| Crystal | Symmetry | System | Functional | Result | measured |
|---|---|---|---|---|---|
| Fe<sub>7</sub>Co | Im-3m, no. 229 | uniaxial [110] strain of -1% | GGA-PBE | density 8.179 g/cm³; mean distance to the nearest neighbour 2.448 Å; shortest distance from Fe to its first shell of neighbours 2.448 Å; longest distance from Fe to its first shell of neighbours 2.466 Å; mean transverse strain 0.289 % | - |
| Na<sub>2</sub>SnCl<sub>6</sub> | Fm-3m, no. 225 | - | GGA-PBE | density 2.502 g/cm³; mean distance to the nearest neighbour 2.698 Å; lattice constant a 10.01 Å; mean distance from the Na site to its 12 nearest neighbours 3.538 Å | - |
| AgLiSO<sub>4</sub> | P6<sub>3</sub>, no. 173 | - | GGA-PBE | density 3.720 g/cm³; mean distance to the nearest neighbour 1.704 Å; lattice constant a 5.055 Å; lattice constant c 8.506 Å; mean distance from the Ag site to its 9 nearest neighbours 2.832 Å | - |
| TiWSi<sub>4</sub> | F222, no. 22 | - | LDA | density 7.123 g/cm³; mean distance to the nearest neighbour 2.491 Å; lattice constant a 4.630 Å; lattice constant b 8.168 Å; lattice constant c 8.483 Å; mean distance from the W site to its 10 nearest neighbours 2.637 Å | - |
| WReS<sub>2</sub>Se<sub>2</sub> | P-6m2, no. 187 | - | PBE+D3(BJ) | density 9.022 g/cm³; mean distance to the nearest neighbour 2.473 Å; lattice constant a 3.153 Å; lattice constant c 12.66 Å; mean distance from the W site to its 6 nearest neighbours 2.410 Å | - |
| Al<sub>3</sub>PAs<sub>2</sub> | Cc, no. 9 | - | GGA-PBEsol | density 3.277 g/cm³; mean distance to the nearest neighbour 2.404 Å; lattice constant a 6.874 Å; lattice constant b 11.91 Å; lattice constant c 6.873 Å; β of the conventional cell 109.4 ° | - |
| AlN | Fm-3m | - | GGA-PBEsol | density 4.118 g/cm³; mean distance to the nearest neighbour 2.022 Å; lattice constant a 4.044 Å; mean distance from the Al site to its 6 nearest neighbours 2.022 Å | a = 4.04 Å (rocksalt); AlN (wurtzite, P63mc): density 3230 kg/m³, or 3.23 g/cm³ (300 K) |
| YLu2F9 | P-3m1 | +1% uniaxial strain along [11-20] | GGA-PBEsol | density 6.021 g/cm³; mean transverse strain -0.217 % | - |
| Sr<sub>3</sub>MgHF<sub>7</sub> | Amm2, no. 38 | - | GGA-PBEsol | density 4.021 g/cm³; mean distance to the nearest neighbour 2.308 Å; lattice constant a 4.004 Å; lattice constant b 7.777 Å; lattice constant c 11.17 Å; mean distance from the Mg site to its 8 nearest neighbours 2.275 Å | - |
| Sr6SiN2S | P4/mmm | - | GGA-PBEsol | density 3.962 g/cm³; mean distance to the nearest neighbour 2.714 Å; lattice constant a 5.032 Å; lattice constant c 10.16 Å; mean distance from the Si site to its 12 nearest neighbours 3.496 Å | - |
| BaSrHf2O6 | Fm-3m, #225 | -1.2% equibiaxial strain in (001) | r²SCAN | density 8.104 g/cm³; mean distance to the nearest neighbour 2.220 Å; shortest distance from Ba to its first shell of neighbours 2.889 Å; longest distance from Ba to its first shell of neighbours 2.916 Å; strain normal to the (001) plane 0.594 % | - |
| AgCu2Pb | F-43m | - | GGA-PBE | density 10.37 g/cm³; mean distance to the nearest neighbour 2.843 Å; lattice constant a 6.566 Å; mean distance from the Pb site to its 8 nearest neighbours 2.843 Å | - |
| WGe | P-6m2, no. 187 | - | GGA-PBEsol | density 13.63 g/cm³; mean distance to the nearest neighbour 2.563 Å; lattice constant a 3.173 Å; lattice constant c 3.584 Å; mean distance from the Ge site to its 6 nearest neighbours 2.563 Å | - |
| In<sub>2</sub>AsBi | P-4m2, no. 115 | - | GGA-PBEsol | density 8.320 g/cm³; mean distance to the nearest neighbour 2.908 Å; lattice constant a 5.650 Å; lattice constant c 3.211 Å; mean distance from the Bi site to its 10 nearest neighbours 3.250 Å | - |
| Mg2HgZn2Te5 | R3m | R3m order with 25% unlike pairs | GGA-PBE | density 5.129 g/cm³; mean distance to the nearest neighbour 2.739 Å | - |
| FeCoO<sub>3</sub> | R-3, no. 148 | - | GGA-PBE | density 5.743 g/cm³; mean distance to the nearest neighbour 1.918 Å; lattice constant a 4.902 Å; lattice constant c 13.57 Å; mean distance from the Co site to its 6 nearest neighbours 1.919 Å | - |